First-principles data

With r²SCAN, we obtain for Sc4RuIr2Sn in R-3m a volume-normalized absorption cross section of a small nanosphere in water (400–700 nm) of 16 μm²/μm³ and a volume-normalized absorption cross section of a small nanosphere in water (700–1350 nm) of 5.4 μm²/μm³.
Calculations on HfZrSbAs in P-3m1 with r²SCAN yield an ω_p of 2.46 eV, an rms band velocity at the Fermi level of 4.40 ×10⁵ m/s, a ρ_0λ product of 39.1 ×10⁻¹⁶ Ω m², a plasma frequency along the direction where it is lowest of 2.05 eV, a highest plasma frequency ω_p in any direction of 2.64 eV and a ρλ along the most favorable axis of 34.3 ×10⁻¹⁶ Ω m².